BaLa2Co (R3m) by DFT (PBEsol) (remark: without LO-TO splitting) => highest-frequency Γ mode without LO–TO splitting 151 1/cm
Zr3Fe2Rh (P4/mmm) by SevenNet-l3i5 (machine-learned potential) (remark: without LO-TO splitting) => highest-frequency Γ mode without LO–TO splitting 218 1/cm
Pt5Ag (Cmmm) by DFT (PBEsol) (remark: without LO-TO splitting) => highest-frequency Γ mode without LO–TO splitting 202 1/cm
Mn2Co3Al (Cmmm) by MACE-MPA-0 (machine-learned potential) (remark: without LO-TO splitting) => highest-frequency Γ mode without LO–TO splitting 359 1/cm
AsCdCs2H (P21/m) by PET-OMat-S (machine-learned potential) (remark: without LO-TO splitting) => highest-frequency Γ mode without LO–TO splitting 1092 1/cm
HfS6SnTi (R3) by PET-OMat-S+D3(BJ) (machine-learned potential) (remark: without LO-TO splitting) => highest-frequency Γ mode without LO–TO splitting 340 1/cm
CoNi3 (R-3m) by DFT (PBEsol) (remark: without LO-TO splitting) => highest-frequency Γ mode without LO–TO splitting 310 1/cm
KTe2Zr (R3m) by MACE-MPA-0 (machine-learned potential) (remark: without LO-TO splitting) => highest-frequency Γ mode without LO–TO splitting 177 1/cm